Relaxed structures from a DFT study of B on Al's site at the As core of the perfect 60° dislocation in AlAs (F-43m)

They can include metastable forms and reference structures, such as a clean host or a free molecule. Learned potentials proposed many of the starting structures, and made any amorphous part.

The defect in the dipole's cell (Al287As288B, charge +2), relaxed in r2SCAN:
576
Lattice="18.933 -19.7561 -0.9002 22.6942 19.7561 0.4501 0 0 16.0645" pbc="T T T"
As 24.805 -0.431 -0.263
As 23.022 -3.703 0.003
Al 18.37 -2.885 0.023
Al 25.331 -2.861 -0.004
Al 23.193 -6.168 0.133
As 20.658 -16.875 0.205
Al 23.014 -16.028 0.209
As 23.192 -13.564 0.229
Al 25.552 -12.782 0.23
As 25.617 -10.287 0.212
Al 20.934 -9.456 0.223
Al 27.957 -9.437 0.247
As 20.884 -6.993 0.17
As 27.974 -6.917 0.182
Al 30.314 -5.99 0.237
As 30.362 -3.423 0.151
Al 11.643 -3.189 0.222
Al 16.125 -16.07 0.267
As 16.283 -13.617 0.332
Al 18.581 -12.757 0.267
As 18.63 -10.298 0.278
Al 16.298 -6.276 0.29
As 16.173 -3.835 0.252
Al 14.08 -9.573 0.421
Al 32.912 -2.762 0.444
As 11.766 -10.306 0.517
As 14.046 -7.158 0.458
Al 9.453 -6.332 0.604
As 40.544 -0.444 0.593
Al 35.98 0.429 0.64
As 7.144 -7.037 0.716
As 9.417 -3.908 0.696
As 33.583 -0.361 0.698
As 36.509 2.852 0.782
Al 5.202 -2.838 0.861
Al 32.172 3.945 0.947
Al 34.471 7.034 0.903
As 5.842 -0.422 1.031
Al 1.3 0.437 1.023
Al 8.231 0.424 0.964
As 32.152 6.346 1.002
As 8.86 2.812 1.108
As 29.909 3.113 1.065
Al 29.839 10.297 1.101
As 11.32 6.051 1.238
Al 27.57 7.087 1.171
As 13.674 9.467 1.239
As 27.539 9.514 1.194
Al 11.352 3.535 1.28
As 25.314 6.192 1.292
Al 13.662 6.955 1.299
As 20.683 9.452 1.325
Al 16.026 10.284 1.306
Al 22.992 10.294 1.293
As 16.102 12.769 1.307
As 23.062 12.753 1.322
Al 18.468 13.57 1.344
Al 25.367 13.616 1.277
As 16.235 2.86 1.427
Al 25.44 3.745 1.353
As 18.401 6.161 1.366
Al 20.715 6.99 1.355
As 18.69 16.034 1.402
As 25.573 16.073 1.352
Al 21.075 16.882 1.402
As 23.193 2.862 1.453
Al 18.554 3.699 1.453
As 21.335 -0.438 1.724
As 28.252 -0.362 1.735
Al 16.665 0.423 1.677
Al 23.604 0.427 1.703
As 14.408 -0.493 1.777
As 26.621 -3.645 2.045
Al 21.815 -2.873 1.991
Al 30.246 0.92 2.009
As 19.54 -3.716 2.052
Al 14.918 -2.926 2.147
Al 28.969 -2.758 2.092
Al 19.536 -16.041 2.218
Al 22.039 -12.734 2.235
As 22.103 -10.268 2.228
Al 24.433 -9.451 2.211
As 24.404 -6.973 2.152
Al 19.719 -6.177 2.178
Al 26.731 -6.126 2.167
As 17.214 -16.917 2.258
As 19.717 -13.581 2.263
As 29.12 -10.303 2.275
Al 17.5 -9.496 2.307
As 17.449 -7.048 2.293
As 31.49 -6.877 2.273
As 12.702 -3.803 2.341
Al 15.188 -12.78 2.362
As 15.217 -10.348 2.412
Al 12.85 -6.255 2.406
Al 33.878 -6.131 2.411
Al 10.616 -9.507 2.537
As 34.054 -3.651 2.458
Al 36.499 -2.869 2.515
As 10.583 -7.086 2.598
As 37.056 -0.445 2.63
Al 39.438 0.406 2.607
Al 32.657 0.693 2.747
Al 6.058 -6.204 2.753
Al 8.462 -3.061 2.791
Al 35.504 3.78 2.81
As 6.161 -3.764 2.854
As 33.21 3.066 2.929
As 35.576 6.209 2.893
As 9.095 -0.693 2.974
As 2.38 -0.409 3.035
Al 31.018 7.117 3.031
Al 4.77 0.442 3.068
As 5.248 2.882 3.099
Al 7.668 3.647 3.133
Al 28.76 3.911 3.1
As 30.988 9.531 3.091
As 7.78 6.133 3.15
As 28.727 6.322 3.163
Al 10.145 6.935 3.228
Al 26.411 10.322 3.22
Al 12.509 10.351 3.23
As 12.66 2.783 3.323
As 14.881 6.156 3.328
Al 24.167 7.015 3.308
As 17.198 9.459 3.322
As 24.127 9.466 3.295
Al 19.531 10.278 3.335
As 26.452 12.763 3.271
Al 21.942 13.583 3.341
As 26.589 2.911 3.365
Al 14.996 3.68 3.405
As 21.881 6.166 3.367
Al 17.217 6.986 3.364
As 19.61 12.744 3.351
As 22.17 16.041 3.405
Al 24.511 16.921 3.381
As 19.752 2.866 3.486
Al 22.036 3.711 3.453
As 17.88 -0.432 3.717
Al 13.168 0.36 3.67
Al 20.153 0.422 3.704
Al 27.03 0.499 3.696
As 24.8 -0.428 3.757
As 23.03 -3.704 4.026
Al 18.333 -2.868 4.021
Al 25.337 -2.858 4.016
As 20.659 -16.875 4.211
Al 23.019 -16.024 4.198
As 23.192 -13.558 4.235
Al 25.544 -12.751 4.245
As 25.616 -10.263 4.228
Al 20.943 -9.456 4.24
As 20.892 -6.992 4.19
As 27.974 -6.898 4.197
Al 23.201 -6.17 4.153
As 16.086 -3.74 4.16
As 30.366 -3.414 4.168
Al 16.13 -16.079 4.283
As 16.292 -13.628 4.349
Al 18.59 -12.766 4.286
As 18.644 -10.308 4.304
Al 27.955 -9.411 4.259
Al 16.266 -6.195 4.272
Al 30.318 -5.98 4.256
Al 14.059 -9.49 4.4
As 13.999 -7.049 4.4
Al 11.625 -3.011 4.418
As 11.117 -0.628 4.398
As 11.764 -10.279 4.527
Al 32.918 -2.759 4.46
Al 9.45 -6.339 4.647
As 40.515 -0.446 4.609
As 7.141 -7.043 4.744
As 33.596 -0.361 4.712
Al 35.994 0.426 4.654
As 9.444 -3.942 4.779
As 36.512 2.851 4.796
Al 5.2 -2.823 4.895
Al 34.473 7.056 4.915
Al 1.254 0.442 5.038
Al 32.174 3.955 4.963
As 32.156 6.357 5.018
As 5.864 -0.425 5.077
Al 8.345 0.35 5.079
As 8.87 2.785 5.136
As 29.911 3.123 5.081
Al 29.838 10.295 5.122
Al 27.57 7.087 5.19
As 27.539 9.512 5.214
Al 11.347 3.523 5.284
As 11.322 6.053 5.252
As 25.315 6.192 5.313
Al 13.657 6.968 5.313
As 13.674 9.478 5.257
As 20.685 9.454 5.344
Al 16.027 10.29 5.324
Al 22.993 10.295 5.312
As 16.102 12.773 5.326
As 23.063 12.754 5.342
Al 25.368 13.615 5.298
As 16.236 2.864 5.449
Al 25.442 3.746 5.374
As 18.404 6.166 5.384
Al 20.717 6.993 5.373
Al 18.466 13.571 5.364
As 18.684 16.034 5.422
As 25.576 16.07 5.377
Al 21.066 16.878 5.423
As 23.197 2.862 5.477
Al 18.551 3.704 5.472
As 14.44 -0.495 5.697
As 28.256 -0.359 5.749
Al 16.685 0.421 5.691
Al 23.601 0.426 5.731
As 21.33 -0.434 5.762
As 19.514 -3.71 6.048
Al 21.797 -2.872 6
Al 30.252 0.923 6.01
As 26.625 -3.645 6.066
Al 28.972 -2.755 6.111
Al 19.543 -16.047 6.232
Al 22.045 -12.738 6.25
As 22.109 -10.271 6.246
Al 24.438 -9.454 6.237
As 24.409 -6.975 6.174
Al 19.706 -6.169 6.185
Al 26.734 -6.126 6.19
Al 14.942 -2.903 6.159
As 17.22 -16.922 6.274
As 19.725 -13.588 6.282
As 29.112 -10.281 6.283
Al 17.489 -9.469 6.304
As 17.424 -7.013 6.273
As 31.489 -6.876 6.292
Al 15.185 -12.76 6.356
As 15.205 -10.319 6.382
Al 12.864 -6.277 6.433
Al 33.876 -6.133 6.431
As 12.756 -3.847 6.402
As 34.052 -3.652 6.478
Al 36.495 -2.87 6.536
Al 10.619 -9.511 6.563
As 10.592 -7.096 6.633
Al 39.439 0.402 6.637
As 37.056 -0.447 6.654
Al 6.061 -6.195 6.777
Al 8.469 -3.04 6.847
Al 32.661 0.695 6.755
Al 35.506 3.784 6.82
As 6.166 -3.755 6.887
As 33.213 3.068 6.942
As 35.578 6.215 6.9
As 2.331 -0.407 7.043
Al 4.697 0.461 7.034
Al 31.02 7.117 7.049
As 5.218 2.892 7.099
Al 7.627 3.661 7.113
Al 28.762 3.911 7.119
As 30.99 9.53 7.11
As 7.766 6.146 7.153
As 28.729 6.322 7.181
Al 10.123 6.967 7.212
Al 26.411 10.324 7.239
Al 12.507 10.351 7.248
As 9.004 -0.647 7.267
As 12.627 2.784 7.343
As 14.87 6.157 7.341
Al 24.161 7.013 7.327
As 17.193 9.454 7.341
As 24.125 9.464 7.314
As 26.455 12.766 7.293
As 26.593 2.911 7.384
Al 14.962 3.682 7.406
As 21.874 6.16 7.388
Al 17.208 6.98 7.38
Al 19.527 10.274 7.353
As 19.608 12.74 7.37
Al 21.94 13.581 7.361
As 22.165 16.039 7.425
Al 24.505 16.917 7.4
As 19.737 2.858 7.507
Al 22.025 3.704 7.473
Al 13.282 0.375 7.628
Al 20.114 0.414 7.738
Al 27.038 0.5 7.713
As 17.825 -0.438 7.768
As 24.81 -0.429 7.774
As 23.021 -3.704 8.034
Al 18.336 -2.868 8.036
Al 25.332 -2.861 8.031
As 20.654 -16.876 8.234
Al 23.008 -16.024 8.212
Al 20.938 -9.457 8.25
As 20.885 -6.993 8.195
As 27.974 -6.912 8.221
Al 23.194 -6.169 8.165
As 16.098 -3.74 8.176
As 30.364 -3.419 8.186
Al 16.13 -16.072 8.29
As 16.287 -13.618 8.346
As 23.192 -13.561 8.257
Al 18.586 -12.759 8.292
Al 25.552 -12.78 8.276
As 18.635 -10.298 8.301
As 25.618 -10.285 8.256
Al 27.955 -9.431 8.289
Al 16.273 -6.196 8.285
Al 30.315 -5.987 8.276
Al 14.074 -9.53 8.406
As 14.028 -7.103 8.4
As 11.244 -0.676 8.361
As 11.772 -10.299 8.543
Al 11.667 -3.098 8.46
Al 32.913 -2.76 8.478
As 40.525 -0.448 8.641
Al 9.463 -6.336 8.677
As 33.587 -0.36 8.727
Al 35.986 0.429 8.67
As 7.153 -7.036 8.762
As 9.461 -3.931 8.825
As 36.513 2.853 8.808
Al 5.193 -2.829 8.922
Al 34.476 7.04 8.93
Al 32.175 3.948 8.978
As 32.157 6.349 9.034
As 5.696 -0.397 9.075
Al 1.271 0.44 9.078
As 8.768 2.811 9.129
As 29.913 3.115 9.097
Al 29.843 10.3 9.139
Al 8.047 0.414 9.248
Al 11.225 3.604 9.238
As 11.278 6.1 9.237
Al 27.571 7.09 9.206
As 27.543 9.517 9.231
As 25.316 6.193 9.328
Al 13.635 6.945 9.326
As 13.665 9.461 9.276
Al 16.016 10.275 9.343
Al 22.985 10.288 9.33
As 16.097 12.762 9.344
Al 25.366 13.615 9.318
As 16.184 2.82 9.445
Al 25.441 3.746 9.389
As 18.379 6.136 9.402
Al 20.697 6.976 9.392
As 20.674 9.44 9.361
As 23.06 12.748 9.361
Al 18.46 13.565 9.382
As 18.68 16.029 9.44
As 25.57 16.07 9.403
Al 21.062 16.878 9.443
As 23.196 2.86 9.492
Al 18.514 3.671 9.49
Al 16.517 0.373 9.716
Al 23.607 0.425 9.742
As 21.341 -0.443 9.764
As 28.256 -0.363 9.768
As 14.209 -0.484 9.865
Al 21.8 -2.88 10.016
Al 30.249 0.92 10.039
As 19.519 -3.72 10.061
As 26.62 -3.648 10.08
Al 14.919 -2.872 10.144
Al 28.969 -2.759 10.127
As 24.402 -6.975 10.187
Al 19.711 -6.178 10.197
Al 26.729 -6.129 10.206
As 17.213 -16.912 10.29
Al 19.537 -16.039 10.251
As 19.716 -13.579 10.295
Al 22.038 -12.737 10.267
As 22.101 -10.27 10.261
As 29.111 -10.322 10.316
Al 17.493 -9.481 10.316
Al 24.431 -9.453 10.25
As 17.431 -7.027 10.282
As 31.485 -6.89 10.31
Al 15.191 -12.781 10.37
As 15.216 -10.348 10.392
Al 12.888 -6.384 10.433
Al 33.871 -6.139 10.446
As 12.811 -3.97 10.393
As 34.048 -3.657 10.493
Al 10.621 -9.545 10.577
As 10.602 -7.135 10.643
Al 36.49 -2.871 10.551
As 37.049 -0.446 10.668
Al 39.429 0.41 10.652
Al 6.095 -6.152 10.789
Al 11.687 0.265 10.755
Al 32.66 0.692 10.776
Al 35.508 3.776 10.837
As 6.274 -3.697 10.889
Al 8.573 -2.86 10.857
As 35.58 6.205 10.917
As 33.215 3.063 10.958
As 2.352 -0.407 11.099
Al 4.724 0.477 11.116
As 5.195 2.903 11.127
Al 28.761 3.906 11.132
Al 31.017 7.106 11.064
As 30.988 9.517 11.124
As 12.357 2.657 11.227
Al 7.615 3.606 11.167
As 7.765 6.1 11.206
As 28.726 6.316 11.195
As 9.147 -0.419 11.296
As 14.797 6.027 11.35
Al 10.122 6.91 11.265
Al 24.163 7.017 11.34
As 24.134 9.471 11.328
Al 12.5 10.332 11.268
Al 26.421 10.34 11.253
As 26.485 12.789 11.305
As 26.591 2.907 11.398
Al 14.834 3.505 11.386
As 21.875 6.158 11.399
Al 17.151 6.911 11.393
As 17.165 9.402 11.355
Al 19.504 10.247 11.368
As 19.595 12.719 11.386
Al 21.929 13.571 11.377
As 22.157 16.032 11.443
Al 24.494 16.919 11.421
As 19.732 2.847 11.514
Al 22.022 3.701 11.485
As 17.845 -0.474 11.705
Al 20.125 0.405 11.725
Al 27.034 0.496 11.729
As 24.805 -0.432 11.79
Al 25.331 -2.863 12.047
As 23.022 -3.707 12.051
Al 18.334 -2.901 12.052
Al 23.004 -16.018 12.248
As 20.882 -6.994 12.215
As 27.972 -6.914 12.234
Al 23.192 -6.172 12.183
As 16.088 -3.762 12.171
As 30.362 -3.422 12.201
As 20.647 -16.869 12.255
Al 16.129 -16.07 12.313
As 23.184 -13.556 12.278
Al 18.584 -12.76 12.312
Al 25.541 -12.765 12.289
As 18.631 -10.3 12.322
As 25.612 -10.275 12.268
Al 20.935 -9.458 12.269
Al 27.953 -9.433 12.303
Al 16.278 -6.218 12.29
Al 30.313 -5.99 12.29
As 16.284 -13.617 12.374
Al 14.086 -9.579 12.42
As 14.048 -7.164 12.415
Al 11.886 -3.314 12.52
Al 32.913 -2.762 12.494
As 11.772 -10.316 12.562
Al 9.494 -6.318 12.667
As 33.59 -0.363 12.745
As 40.51 -0.444 12.655
Al 35.987 0.428 12.688
As 7.177 -7.02 12.769
As 9.565 -3.891 12.78
As 36.513 2.852 12.828
Al 5.258 -2.764 12.887
As 12.342 -0.921 12.89
Al 34.474 7.026 12.948
B 8.216 0.351 13.035
Al 32.174 3.941 12.994
As 32.154 6.342 13.05
As 6.034 -0.317 13.062
Al 1.249 0.447 13.097
As 29.911 3.111 13.111
Al 29.851 10.308 13.148
As 8.678 2.506 13.166
Al 27.573 7.092 13.219
As 27.549 9.522 13.243
Al 11.173 3.369 13.276
As 11.27 5.94 13.285
As 25.317 6.194 13.341
Al 13.615 6.885 13.339
As 13.653 9.417 13.286
Al 22.987 10.292 13.34
Al 25.379 13.633 13.321
As 16.153 2.794 13.445
Al 25.441 3.746 13.402
As 18.373 6.125 13.41
Al 20.694 6.971 13.4
As 20.675 9.437 13.373
Al 16.005 10.256 13.353
As 16.09 12.747 13.356
As 23.071 12.755 13.369
Al 18.454 13.559 13.395
As 25.616 16.096 13.393
As 23.195 2.859 13.503
Al 18.498 3.658 13.486
As 18.675 16.026 13.455
Al 21.056 16.878 13.458
Al 16.653 0.374 13.648
As 21.328 -0.443 13.775
As 28.254 -0.366 13.782
Al 23.599 0.423 13.755
Al 21.8 -2.879 14.03
Al 30.249 0.915 14.046
As 19.519 -3.722 14.084
As 26.621 -3.65 14.095
Al 28.968 -2.761 14.141
As 14.482 -0.743 14.085
As 24.401 -6.975 14.204
Al 19.708 -6.181 14.221
Al 26.729 -6.131 14.22
As 17.212 -16.912 14.311
Al 19.536 -16.037 14.273
As 19.714 -13.578 14.316
Al 22.036 -12.737 14.29
As 22.1 -10.27 14.28
As 29.115 -10.33 14.32
Al 17.488 -9.482 14.337
Al 24.43 -9.453 14.268
As 17.425 -7.027 14.306
As 31.485 -6.894 14.321
Al 15.053 -3.136 14.299
Al 15.187 -12.775 14.4
As 15.208 -10.339 14.439
Al 12.92 -6.546 14.486
Al 33.872 -6.141 14.458
As 12.914 -4.175 14.491
As 34.048 -3.658 14.508
Al 10.606 -9.559 14.589
Al 36.491 -2.872 14.568
As 10.588 -7.15 14.652
As 37.048 -0.446 14.688
Al 39.428 0.41 14.673
Al 6.05 -6.212 14.789
Al 8.419 -3.057 14.762
As 8.837 -0.6 14.822
Al 32.657 0.691 14.79
As 6.136 -3.772 14.876
Al 35.505 3.777 14.856
As 35.578 6.205 14.94
As 33.212 3.063 14.976
As 11.261 -0.916 15.131
As 2.408 -0.407 15.062
Al 4.804 0.461 15.064
Al 28.759 3.902 15.147
Al 31.012 7.099 15.078
As 30.976 9.508 15.138
As 5.208 2.897 15.159
Al 7.622 3.599 15.155
As 7.77 6.095 15.183
As 28.721 6.312 15.21
Al 10.131 6.899 15.263
As 24.122 9.46 15.34
Al 12.503 10.327 15.274
Al 26.407 10.318 15.265
As 26.447 12.759 15.315
As 12.624 2.762 15.363
As 26.589 2.906 15.412
Al 14.976 3.653 15.448
As 14.865 6.128 15.37
As 21.87 6.155 15.412
Al 17.203 6.968 15.409
Al 24.158 7.008 15.353
As 17.19 9.443 15.368
Al 19.525 10.27 15.381
As 19.609 12.737 15.397
Al 21.943 13.582 15.385
As 22.178 16.041 15.447
Al 24.523 16.924 15.412
As 19.726 2.849 15.521
Al 22.018 3.698 15.494
Al 20.116 0.406 15.742
Al 27.034 0.496 15.743
As 17.823 -0.46 15.751
Al 13.221 0.415 15.86
